The (101̄1) facet of Ho₅Tl₄ (No. 193) was studied in PBEsol, where its WF equals 3.57 eV.
Within r²SCAN, the (010) facet of SrPtIn₄ (No. 63) is found to have a WF of 4.05 eV.
The (110) facet of CsCl-type LiPd (No. 221) was studied in r²SCAN, where its WF equals 3.90 eV.
The (301̄) facet of Ni₅Ge₃ (No. 15) (no spin) was studied in r²SCAN, where its WF equals 4.91 eV.
Within r²SCAN, the (303̄1) facet of CaPd₂Au₃ (No. 191) is found to have a WF of 4.36 eV.
The (104) facet of Ti₅Zn₂Al (No. 123) was studied in r²SCAN, where its WF equals 4.36 eV.
Within r²SCAN, the (011̄2) facet of Fe₇Ni₂ (No. 164) is found to have a WF of 4.40 eV.
Within PBEsol, the (213) facet of PbTe₂ (No. 140) is found to have a WF of 4.71 eV.
The (100) surface of SrBi3 (Pm-3m) was studied in r²SCAN, where its WF equals 4.08 eV.
The (213̄1) facet of Hf₃Nb₂Ga₃ (No. 193) was studied in r²SCAN, where its WF equals 4.13 eV.
Within r²SCAN, the (301) surface of Pt2Ge3 (Pnma) is found to have a WF of 4.68 eV.
Within r²SCAN, the (111) facet of B2 cobalt aluminide (No. 221) is found to have a WF of 4.42 eV.
The (101) facet of ZrFeSi (No. 62) was studied in r²SCAN, where its WF equals 3.52 eV.
The (101̄) facet of Co₃PbSn₅ (No. 12) was studied in r²SCAN, where its WF equals 4.20 eV.
The (221) facet of B2 NiGa (No. 221) (no spin) was studied in r²SCAN, where its WF equals 4.70 eV.
Within r2SCAN+rVV10, the (001) facet of In₂GeSe (No. 11) is found to have a WF of 3.73 eV.